Formula & Symmetry & Case & Method & Result \\
\hline
MgCoNi2C & P4/mmm & +1.5% shear strain between [100] and [001] & PBE & total density of states (TDOS) at E$_F$ 0.674 states/eV per atom \\
Ge$_5$Si$_2$C & No. 156 & - & GFN1-xTB (tight binding) & mean density of states in a window of roughly ±0.2 eV centred on E$_F$ 0.099 states/eV per atom \\
AlGa$_2$YN$_4$ & No. 6 & - & PET-OMAD-S (machine-learned potential) & average volume per atom 12.6 Å^3/atom \\
Li$_2$BaS$_2$ & No. 164 & - & LDA & elastic constant C$_{33}$ 93.74 GPa; elastic constant C$_{44}$ 33.68 GPa; Poisson's ratio (Voigt–Reuss–Hill average) 0.235; polycrystalline longitudinal elastic wave velocity v$_l$ 4.991 km/s; polycrystalline shear wave velocity 2.937 km/s; Debye temperature from elastic constants 347.9 K \\